When PtAu2Cu4 [#139] is calculated with rVV10, the formation energy from the elements is 0.00 eV/atom. When In2Al4P3Bi3 [P3m1] is calculated with hybrid DFT (HSE06) (remark: doubtful: it includes the strain energy of another functional's geometry), the formation energy from the elements is -0.20 eV/atom. We ran MACE-MPA-0 (machine-learned potential) on TaRhCo [#194] and found that its formation energy from the elements is -0.41 eV/atom. When lithium strontium orthosilicate (Li2SrSiO4) [#121] is calculated with AM05 (remark: doubtful: it includes the strain energy of another functional's geometry), the formation energy from the elements is -2.65 eV/atom. When Hg2Mg3S2Te3 [R3m] is calculated with DFT (r2SCAN), the formation energy from the elements is -0.78 eV/atom. When Ba2CrVSO5 [#107] is calculated with DFT (r2SCAN) (remark: not the ground state), the formation energy from the elements is -2.44 eV/atom. When TiW3CN3 [#25] is calculated with PET-OMat-S (machine-learned potential), the formation energy from the elements is -0.66 eV/atom. When CsRbH2I4 [#97] is calculated with vdW-DF3-opt2, the formation energy from the elements is -1.02 eV/atom. We ran AM05 on Ba3CaRu2O9 [#164] (remark: doubtful: it includes the strain energy of another functional's geometry) and found that its formation energy from the elements is -2.29 eV/atom. We ran DFT-PBEsol on Cr3MnGa2 [#99] and found that its formation energy from the elements is -0.09 eV/atom. We ran DFT-PBEsol on V4Au2CN [#164] and found that its formation energy from the elements is -0.63 eV/atom. We ran OFR2 on ordered InTe0.5Se0.5 [#99] and found that its formation energy from the elements is -0.42 eV/atom.